[MS-B86bl] Zr3Hf2TiGeSi2 [Amm2] (remark: doubtful: it includes the strain energy of another functional's geometry): E_form = -0.74 eV atom⁻¹